DFT results

Crystal	Space group	System	Functional	Remark	Result	lab value
PbSiP2	P3m1, no. 156	-	LDA	doubtful: the gap is so narrow that the bands may be crossed or inverted	calculated smallest valence-to-conduction band gap at the same k-point 0.896 eV	-
GeSSe	I212121	-	LDA	doubtful: it relaxed to a cell whose proportions differ from the given one's by over 8%	ΔH_f -0.31 eV per atom	-
Zn3CdS3Se	Pm, no. 6	-	PET-MAD-S 1.6 (machine-learned potential)	-	lowest zone-center optical phonon frequency (negative if imaginary) 49.57 cm-1	-
Al3PAs2	Imm2, no. 44	6 GPa	PBE	-	longest P–neighbour distance in the first coordination sphere 2.352 Å; relative volume variation -6.886 %	-
CdSn2SeTe2	P3m1, no. 156	lattice fixed to that of Sn2GeSeTe2	PBE	doubtful	near-Fermi-level density of states (DOS, window half-width ≈ 0.2 eV) 0.071 states/eV per atom	-
Zn2Na2CSe	P4mm, no. 99	uniaxial strain ∥ [001]: +1.2%	RPBE+D3	-	hole conductivity effective mass (directional harmonic mean) 0.723 m0	-
PbZn	P-6m2, no. 187	lattice fixed to that of CdPb	revTPSS	-	near-Fermi-level density of states (DOS, window half-width ≈ 0.2 eV) 0.471 states/eV per atom	-
ordered Sn0.5Si0.5O2	Pmn21, no. 31	(100) biaxial strain, ε = +0.75%	PBEsol	-	mean atomic volume 10.1 Å³ per atom	-
WTiCP	P-6m2, no. 187	+1% strain along [0001], no Poisson relaxation	PBEsol	-	near-Fermi-level density of states (DOS, window half-width ≈ 0.2 eV) 0.415 states/eV per atom; energy difference ΔE with respect to the unstrained lattice 1.515 meV per atom; tension-positive uniaxial stress 3.873 GPa	-
SnCd2Pb2Se5	R3m, no. 160	-	r²SCAN	-	mean atomic volume 26.3 Å³ per atom	-
PdCo2	P-3m1	-	PW91	-	magnetic moment 1.26 μB per atom	-
BiIn3O6	R3	-	PBE	-	m_e* 0.89 m0	-
Co3Ir3MoTi	Pm, no. 6	-	r²SCAN	-	near-Fermi-level density of states (DOS, window half-width ≈ 0.2 eV) 0.637 states/eV per atom	-
W2MoSi6	Fmmm	-	PBE	-	mean atomic volume 13.6 Å³ per atom	-
CdCaCl4	-	free-standing 2D crystal, +3% in-plane uniaxial strain perpendicular to the shortest lattice vector	PBE	-	ionization potential (IP) 8.02 eV	-
Ga2AsCl	P-6m2	-	PBE	-	near-Fermi-level density of states (DOS, window half-width ≈ 0.2 eV) 0.229 states/eV per atom	-
GaIn2SeS3	P3m1, no. 156	uniaxial strain ∥ [11-20]: +3%	r²SCAN+D3(BJ)	-	mean transverse strain ε_trans -1.334 %	-
GeSi5	C2/m, no. 12	-	SCAN	-	calculated smallest valence-to-conduction band gap at the same k-point 1.070 eV	-
Ni3Mn	P4/mmm, no. 123	+1.6% strain along [001], no Poisson relaxation	PBE	-	calculated E_g 0.00 eV	unstrained Ni3Mn (ordered fcc, Pm-3m): band gap 0 eV (metallic, no gap)
NbNiO4	P2/c, no. 13	-	r²SCAN	-	average distance from the Ni site to its 6 nearest neighbors 1.948 Å	-
Si6GeC5	P31m, no. 157	uniaxial strain ∥ [11-20]: -1.5%	PBE	-	m_e* 0.32 m0	-
ordered Al0.5Ga0.5N	P3m1, no. 156	-	MACE-MPA-0 (machine-learned potential)	-	ΔH_f -0.99 eV per atom	-
NbLuSe4	P-6m2, no. 187	(0001)-plane biaxial strain: +1%, cell clamped out of plane	PBE+rVV10L	-	near-Fermi-level density of states (DOS, window half-width ≈ 0.2 eV) 1.113 states/eV per atom	-
Sn3CuHf5	P63/mcm, no. 193	(0001) biaxial strain, ε = +1%	PBEsol	-	mean atomic volume 20.2 Å³ per atom	-